{"formula": "SrCdF₄", "sg": "R3̄m", "case": "at 4 GPa", "xc": "PBEsol", "lattice constant a [Å]": 3.902, "lattice constant c [Å]": 19.01, "density [g/cm³]": 5.487, "mean distance to the nearest neighbour [Å]": 2.334, "shortest distance from Sr to its first shell of neighbours [Å]": 2.418, "longest distance from Sr to its first shell of neighbours [Å]": 2.464}